| Formula | Symmetry | Theory | Remark | Direct absorption onset at α = 1 μm⁻¹ [eV] | Computed absorption threshold measured from the band-gap energy [eV] | Direct absorption onset at α = 10 μm⁻¹ [eV] | α_direct at λ = 589 nm [per μm] | Ideal solar conversion efficiency of a 0.5 micron thick PV cell without phonon-assisted absorption [%] |
|---|---|---|---|---|---|---|---|---|
| monoclinic K₃Sm₂AcSe₆ | C2/m | r2SCAN+rVV10 shifted to the HSE06 gap | 4f levels left out | 3.33 | 0.46 | 3.51 | 0.00 | 1.8 |
| Zn₂SiO₄-III | Pnma | r2SCAN shifted to the HSE06 gap | - | 5.27 | 0.57 | 5.98 | 0.00 | 0.0 |
| BaHgSnS4 | Ama2 | r2SCAN+rVV10 shifted to the HSE06 gap | - | 3.05 | 0.13 | 3.54 | 0.00 | 4.0 |
| Cs2AuPS4 | Pbcm | r2SCAN+rVV10 shifted to the HSE06 gap | - | 3.26 | 0.23 | 3.49 | 0.00 | 2.4 |
| tetragonal Rb₂PbCl₂F₄ | I4/mmm | r2SCAN+rVV10 shifted to the HSE06 gap | - | 4.64 | 0.24 | 5.15 | 0.00 | 0.0 |
| monoclinic Li₃SmDy₂S₆ | C2/m | r2SCAN shifted to the HSE06 gap | 4f levels left out | 3.76 | 0.98 | 3.83 | 0.00 | 0.3 |
| monoclinic C₁₁H₁₁NO₅Zn | P2₁ | r2SCAN+rVV10 shifted to the HSE06 gap | - | 5.14 | 0.07 | 5.22 | 0.00 | 0.0 |
| triclinic C₂₆H₄₈N₂O₄ | P1̄ | r2SCAN+rVV10 shifted to the HSE06 gap | - | 4.79 | 0.02 | 5.60 | 0.00 | 0.0 |
| Ba4CoTi2O10 | Cmce | r2SCAN+U shifted to the HSE06 gap | - | 3.25 | 0.13 | 3.71 | 0.00 | 2.3 |
| monoclinic ZrBr₂Cl₂ | P2/c | r2SCAN+rVV10 shifted to the HSE06 gap | - | 4.09 | 0.05 | 4.20 | 0.00 | 0.0 |
| monoclinic LaAc(BO₃)₂ | C2/c | r2SCAN shifted to the HSE06 gap | - | 6.70 | 0.47 | 7.20 | 0.00 | 0.0 |
| monoclinic Tl₂ZnCl₂F₂ | C2/m | r2SCAN+rVV10 shifted to the HSE06 gap | - | 4.62 | 0.17 | 4.94 | 0.00 | 0.0 |
| triclinic C₂₄H₃₂Cl₂N₈O₂Pt | P1̄ | r2SCAN+rVV10 shifted to the HSE06 gap | - | 3.58 | 0.09 | 3.83 | 0.00 | 0.9 |
| tetragonal Rb₂HfIBr₅ | I4mm | r2SCAN shifted to the HSE06 gap + spin-orbit coupling | - | 3.53 | 0.14 | 3.88 | 0.00 | 1.2 |
| rhombohedral NaSeH | R3m | r2SCAN shifted to the HSE06 gap | - | 3.57 | 0.02 | 4.49 | 0.00 | 1.0 |
| monoclinic Zn₂AsPO₇ | Cm | r2SCAN shifted to the HSE06 gap | - | 5.58 | 0.84 | 6.47 | 0.00 | 0.0 |
| tetragonal SrHgZn₂F₈ | I4̄ | r2SCAN shifted to the HSE06 gap | - | 5.49 | 0.33 | 6.08 | 0.00 | 0.0 |
| triclinic C₁₆H₁₄Br₂S₂ | P1 | r2SCAN+rVV10 shifted to the HSE06 gap | - | 4.11 | 0.10 | 4.71 | 0.00 | 0.0 |
| BaLa3Cr3TiO12 | Pmmm | r2SCAN+U shifted to the HSE06 gap | - | 3.40 | 0.04 | 3.95 | 0.00 | 1.6 |
| trigonal AgMnCrCl₆ | P3̄1c | r2SCAN+U shifted to the HSE06 gap | - | 2.94 | 0.14 | 3.13 | 0.00 | 5.2 |
| orthorhombic Ag₃I₂F | Cmcm | r2SCAN+rVV10 shifted to the HSE06 gap | - | 3.22 | 0.59 | 3.83 | 0.00 | 2.1 |
| orthorhombic TlNbV₂O₈ | Pnma | r2SCAN shifted to the HSE06 gap | - | 3.73 | 0.10 | 3.98 | 0.00 | 0.5 |
| trigonal Tl₃HgZn₂F₉ | P3̄m1 | r2SCAN shifted to the HSE06 gap | - | 4.47 | 0.07 | 4.76 | 0.00 | 0.0 |
| NaCaBiF6 | P3 | r2SCAN shifted to the HSE06 gap + spin-orbit coupling | - | 5.79 | 0.43 | 5.92 | 0.00 | 0.0 |
| monoclinic K₂CeAcSe₄ | P2/m | r2SCAN+rVV10 shifted to the HSE06 gap | - | 3.80 | 0.69 | 4.95 | 0.00 | 1.0 |
| trigonal KFeInH₆ | P312 | r2SCAN shifted to the HSE06 gap | - | 3.23 | 0.01 | 4.81 | 0.00 | 2.6 |
| tetragonal K₂Ac₂Zr₃O₁₀ | I4/mmm | r2SCAN shifted to the HSE06 gap | - | 5.48 | 0.54 | 6.41 | 0.00 | 0.0 |
| TlW2MoO8 | P-3m1 | r2SCAN+U shifted to the HSE06 gap | - | 2.98 | 0.28 | 3.22 | 0.00 | 4.3 |
| orthorhombic Na₂MgS₂ | Ibam | r2SCAN shifted to the HSE06 gap | - | 3.89 | 0.08 | 4.75 | 0.00 | 0.1 |
| orthorhombic MgTe₂F₁₀ | Ibam | r2SCAN+rVV10 shifted to the HSE06 gap | - | 7.01 | 0.31 | 7.09 | 0.00 | 0.0 |
| triclinic CuCo₂(PO₄)₂ | P1̄ | r2SCAN+U shifted to the HSE06 gap | - | 3.69 | 0.30 | 4.09 | 0.00 | 0.7 |
| trigonal Sr₂(OH)₂BrCl | P3m1 | r2SCAN shifted to the HSE06 gap | - | 5.86 | 0.05 | 6.90 | 0.00 | 0.0 |